DFT results

With r2SCAN+rVV10, we obtain for a free-standing Hf0.5Zr0.5O2 slab (parent phase: polar orthorhombic Pca21, orientation: (001), cation layers: 6) (polar axis c, Hf and Zr in alternate planes, in-plane lattice relaxed, with areas as cut, with 1 × (OH⁻ added on the positive face and H⁺ added on the negative face) per 26 Å² cell) (remark: not checked against measurements; sensitive to the arrangement of H) a vacuum level at the polarization's positive face minus that at its negative face of 0.18 eV.
Calculations on a free-standing HfO2 slab (parent phase: polar orthorhombic Pca21, orientation: (101), cation layers: 8) (polar axis c, with 3 HCl taken up on each face per 36 Å² cell, faces named by its polarization as cut) with LDA on r2SCAN+rVV10 geometries (remark: not checked against measurements; the film left that phase as it relaxed, and what it became depends on the search; sensitive to the arrangement of H) yield a vacuum level at the polarization's positive face minus that at its negative face of -0.27 eV.